Simulation summary

Q: What does PET-OMAD-S (machine-learned potential) give for Ru2PtNi (P-6m2)?
A: The Hill-averaged shear modulus GH is 109.1 GPa, the aggregate Young's modulus Y (VRH) is 290.2 GPa, the elastic tensor component C11 is 448.6 GPa, the elastic tensor component C12 is 229.5 GPa, the elastic tensor component C13 is 184.1 GPa and the elastic tensor component C33 is 468.9 GPa.

Q: What does GFN1-xTB (tight binding) give for B1 lead monotelluride?
A: The Hill-averaged shear modulus GH is 49.60 GPa, the aggregate Young's modulus Y (VRH) is 127.0 GPa, the elastic tensor component C11 is 319.0 GPa, the elastic tensor component C12 is -15.06 GPa, the elastic tensor component C44 is 14.91 GPa and the Poisson's ratio (Voigt–Reuss–Hill average) is 0.280.
Experiment gives it a shear modulus of 22.6 GPa, a Young's modulus of 58 GPa, a C11 of 107.95 GPa (single crystal, 303.2 K), a C12 of 7.64 GPa (single crystal, 303.2 K), a C44 of 13.43 GPa (rock salt, 300 K) and a Poisson's ratio of 0.26.